DFT results

| formula | case | method | length of the new niobium–oxygen bond in the reaction product [Å] | length of the new hydrogen–oxygen bond in the reaction product [Å] |
|---|---|---|---|---|
| α-cristobalite SiO2(101) slab with 4.9 single Si–OH groups per square nanometer of surface | reaction O-NbF4* + H2O → O-NbF3(OH)* + HF (co-reactant's ligand exchange; following O-H* + NbF5 → O-NbF4* + HF; the grafted Nb is bonded to one O and one OH of the surface), 1.63 nm² surface cell | r2SCAN+rVV10 | 1.94 | 0.97 |